1. substitutional Co on the Ni site at the Σ3 (112)[1-10] symmetric tilt grain boundary of CsCl-type NiAl, substituting on the most open Ni site, one solute atom per 0.80 nm²: r2SCAN (remark: not checked against measurements) bulk-to-segregation-site energy difference for the solute, substitutional in bulk NiAl as reference (negative = exothermic segregation) 0.13 eV